DFT results

scalar-relativistic CCSD(T) run on an isolated pair of neutral Ag and Pt atoms, lowest electronic state found, relative to the separate atoms (remark: not checked against measurements; lacks spin-orbit coupling, which matters here) finished: interatomic potential at 1.1 Å = 179.6 eV, interatomic potential at 1.2 Å = 116.1 eV, interatomic potential at 1.3 Å = 74.88 eV, interatomic potential at 1.4 Å = 47.76 eV, interatomic potential at 1.5 Å = 30.27 eV, interatomic potential at 1.6 Å = 18.75 eV
RPBE//rev-vdW-DF2 run on IrCl(CO)3* on Al/Ir-terminated IrAl(110) (remark: the same calculation in rev-vdW-DF2 missed its lab check on binding energies; some starts fell apart, so it may be short-lived) finished: Gibbs adsorption energy within the harmonic approximation at 200 °C and 10 Pa = 0.12 eV, Gibbs adsorption energy within the harmonic approximation at 300 °C and 10 Pa = 0.42 eV, Gibbs adsorption energy within the harmonic approximation at 400 °C and 10 Pa = 0.73 eV
rev-vdW-DF2 run on epitaxial Nb strained to the in-plane lattice of Au(110) (remark: the same calculation in r2SCAN+rVV10 missed its lab check on wetting; the program warned about an electronic state) finished: per-atom atomization energy of the first adsorbed monolayer, to free atoms and the bare substrate = 6.27 eV
optB88-vdW//rev-vdW-DF2 run on c-[C(O)CH2CHCHCHCH2CH2CH]* + O* → c-[C(O)CH2CHCHCHCHCH2CH]* + OH* on Cu(111) (remark: not checked against measurements) finished: reaction energy relative to isolated adsorbed species, without coadsorbate interactions = -0.28 eV
r²SCAN molecular dynamics run on bare W(100) surface, one impact of a neutral 25 eV He atom, incident along the normal, on a line that passes 0.53 Å from W at the top and 1.73 Å from W 1.5 Å below the top, slab at 0 K, depths below the host's highest atom, negative above it (remark: one trajectory, not a mean) finished: distance of the incident particle from the nearest target atom 13.1 fs into the simulation = 2.11 Å, distance of the incident particle from the nearest target atom 17.1 fs into the simulation = 2.16 Å, distance of the incident particle from the nearest target atom 20.9 fs into the simulation = 2.15 Å, distance of the incident particle from the nearest target atom 24.8 fs into the simulation = 2.83 Å, distance of the incident particle from the nearest target atom 28.6 fs into the simulation = 3.77 Å
r²SCAN-D4//PBE0-D3(BJ) run on gas-phase reaction BH2OCH(CH2N(CH3)2)(CH3) → CH3CHCHN(CH3)CH3 + BH2OH (remark: not checked against measurements) finished: heat of reaction, ΔH, at 298 K = 83.8 kJ/mol
optB88-vdW//rev-vdW-DF2 run on AlI adsorbed on Al-terminated theta-CuAl2(001) (remark: the same calculation in rev-vdW-DF2 missed its lab check on binding energies) finished: Gibbs adsorption energy within the harmonic approximation at 200 °C and 10 Pa = -0.65 eV, Gibbs adsorption energy within the harmonic approximation at 300 °C and 10 Pa = -0.41 eV, Gibbs adsorption energy within the harmonic approximation at 400 °C and 10 Pa = -0.17 eV
CCSD(T)//ωB97X-D3(BJ) run on Cl atom loss from gaseous CCl2BrI to form CClBrI (remark: not checked against measurements) finished: BDE(0 K) = 2.86 eV
r²SCAN ΔSCF on r²SCAN+rVV10 geometries run on hydroxylated monoclinic HfO2(-111), with 2.3 terminal OH and 2.3 bridging OH per nm², S atom (in C2H5S; bonded to C, and to 2 Hf of the surface) of the adsorbed product of the step OH* + EtSH → SEt* + H2O, coverage 0.76 per nm² (remark: not checked against measurements; the product may have lower forms) finished: S 2p3/2 core-level shift (CLS) referenced to S bonded to H and C in gas-phase C2H5SH = -2.61 eV, initial-state part of the S 2p3/2 shift (relative to S bonded to H and C in gaseous EtSH) = -0.38 eV, final-state (screening) part of the S 2p3/2 shift (relative to S bonded to H and C in gaseous EtSH) = -2.23 eV
RPBE//rev-vdW-DF2 run on the reaction IrH(PF3)2* → IrH(PF3)* + PF3* on Ir(111) (remark: the saddle has no imaginary mode on a rigid slab) finished: ETS − EIS, with the adsorbed reactant as initial state = 0.63 eV
r²SCAN+rVV10 run on one Au atom on free-standing graphene with a 21.8° tilt boundary of pentagons and heptagons, where it lands, in a periodic sheet of 96 atoms finished: WF, atom side = 4.59 eV
DD-RSH-CAM run on yttrium aluminum nitride YAl3N4 (Cm, monoclinic), carbon replacing yttrium, an ordered alloy finished: r_min(C–N), charge state q = +1 = 1.37 Å, carbon displacement from the lattice site in the +1 charge state = 0.81 Å, r_min(C–N), charge state q = -1 = 1.35 Å, carbon displacement from the lattice site in the -1 charge state = 1.32 Å
PBEsol on r²SCAN geometries run on added Ir atom in a-HfO2, charge +3, Fermi level at mid-gap, mean over cells' lowest sites (remark: not checked against measurements; a learned potential made the glass; the glass settled further in some cells) finished: dissolution energy relative to bulk Ir = 3.78 eV, E_sol vs. isolated Ir atom = -4.60 eV
r²SCAN ΔSCF on r²SCAN+rVV10 geometries run on gaseous chlorodiethylaluminium (AlEt2Cl), C atom (bonded to 2 H, C and Al; one of 2 alike), isolated molecule (remark: its lab check passed, but lacked some of these elements) finished: C 1s core ionization energy (vacuum-level reference, calibrated using one measured peak) = 289.79 eV, C 1s XPS peak shift in binding energy, referenced to C with 4 bonded H neighbours in CH4 vapour = -1.05 eV, initial-state contribution to the carbon 1s chemical shift from carbon with 4 bonded hydrogen neighbours in CH4 vapour = 0.13 eV, C 1s BE shift due to final-state effects, referenced to C with 4 bonded H neighbors in CH4 vapor = -1.18 eV
TASK run on near-interface oxygen vacancy in a-SiO2/a-InGaZnO4, structural model 2, 6.6 Å into the amorphous InGaZnO4 from interface 1, at a site bonded to 3 Ga + 1 In (remark: one site in one model; the glass itself may hold the carrier; a nearby site is lower; a lower state of another sort isn't counted; a lower structure may be missing; the same calculation in HSE06 missed its lab check) finished: thermodynamic charge-state transition energy (+2/0) measured from the valence band top of amorphous InGaZnO4 = 1.51 eV
PBEsol run on Be/O co-substituted wurtzite AlN (2.08% of cation sites Be, 2.08% of anion sites O), stress-free, one quasi-random Al47BeN47O cell, single domain (remark: not checked against measurements) finished: 33 component of the piezoelectric stress tensor e = 1.60 C/m², 31 component of the piezoelectric stress tensor e = -0.60 C/m², 15 component of the piezoelectric stress tensor e = -0.32 C/m², effective piezoelectric stress coefficient e31,f of a clamped film = -1.08 C/m²
optB88-vdW//r²SCAN+rVV10 run on OH-terminated amorphous TiO2 (4.1 OH nm⁻²), reaction O-H* + HfCl4 → O-HfCl3* + HCl, 1.46 nm² cell (remark: r2SCAN+rVV10 missed its lab check on barriers; one patch of a glass that a learned potential made) finished: transition-state energy relative to the adsorbed state = 0.57 eV, energy of the transition state with respect to the separated reactants = -1.38 eV
HSE06 on r²SCAN geometries run on amorphous In-Ga-O with In:Ga = 1:1, In atom (bonded to 6 O; 3.85 Å from the defect) at an O vacancy holding two H (charge 0; as two H on metals; the missing O was bonded to 1 In and 2 Ga; nearest metals Ga at 1.9 Å, Ga at 2.0 Å, In at 2.2 Å, In at 3.2 Å and Ga at 3.2 Å) (remark: such values missed their lab check, which had only other elements; a learned potential made the glass) finished: ¹¹⁵In C_Q = 134 MHz
r²SCAN-D4//ωB97X-D3(BJ) run on the gas-phase dissociative ionization e⁻ + CH2=CHCN → CHCHCN⁺ (rearranged) + H + 2 e⁻, parent molecule: acrylonitrile finished: thermodynamic threshold (T = 0 K) = 13.51 eV
PBEsol run on Pca2₁ ZrO2 with 6.25% Sc on cation sites, compensated by vacancies on 1.56% of O sites, (111) film at +1% biaxial strain, one quasi-random Zr30Sc2O63 cell (remark: not checked against measurements) finished: lattice parameter a = 5.266 Å, b = 5.064 Å, c-axis lattice constant = 5.103 Å
HSE06 on r²SCAN geometries run on Si(111), with one CH3 on each top Si atom, recoil ejection of Si from the surface, kick along the outward normal to the Si atom, which has 4 Si-Si bonds to the surface and lies 3.09 Å below the highest atom, 1.15 nm² cell at 0 K (remark: the same calculation in r2SCAN missed its lab check on differences between elements' cohesive energies) finished: energy cost of removing a neutral silicon atom with all atomic positions fixed = 9.45 eV
rev-vdW-DF2 run on Mo(NH3)Cl5(ad) → Mo(NH3)Cl4(ad) + Cl(ad) on β-Mo2N(001) (Mo/N-terminated) (remark: further bonds break past the saddle) finished: Mo-Cl separation at the saddle point for the dissociating bond = 3.08 Å, imaginary frequency of the transition state (magnitude, rigid slab) = 114 1/cm, q_ads(TS), net Bader charge = -1.47 e, ZPE(TS) − ZPE(reactant state) = -0.01 eV
scalar-relativistic CCSD(T) run on isolated neutral N–Ge atom pair, lowest electronic state found, relative to the separate atoms (remark: not checked against measurements) finished: interatomic potential at 0.9 Å = 54.76 eV, interatomic potential at 1 Å = 31.42 eV, interatomic potential at 1.1 Å = 16.56 eV, interatomic potential at 1.2 Å = 7.364 eV, interatomic potential at 1.3 Å = 1.883 eV, interatomic potential at 1.4 Å = -1.207 eV
RPBE//rev-vdW-DF2 run on scission of surface-bound CC(O)O into surface-bound CO2 and a carbon adatom on Rh(211) finished: ETS − EIS, with the adsorbed reactant as initial state = 0.77 eV